Computed values

HSE06 gives N on O's site in PtO2 (P63mc) (site 2b at 1/3 2/3 0.39) a transition level ε(-1/0) measured from the VBM of 1.91 eV and a transition level ε(-1/0) measured down from the CBM of 1.13 eV. DD-RSH-CAM predicts that a Mn substitutional on Y in rhombohedral YOF (#166) has a transition level ε(-2/-1) measured from the VBM of 7.98 eV and a transition level ε(-2/-1) measured down from the CBM of 0.55 eV. r²SCAN with HSE06 band edges gives a H interstitial in ordered In₀.₅Ga₁.₅O₃ (#8) (remark: The perfect crystal gains by a distortion that a defect or a carrier set off in another calculation, so it is probably unstable at 0 K, and these numbers are for the undistorted form) a transition level ε(0/+1) measured from the VBM of 3.33 eV and a transition level ε(0/+1) measured down from the CBM of 0.02 eV. r²SCAN+rVV10 with HSE06 band edges predicts that a Sr substitutional on Ag in AgK₅O₂S (#123) has a transition level ε(0/+1) measured from the VBM of 1.91 eV and a transition level ε(0/+1) measured down from the CBM of 1.03 eV.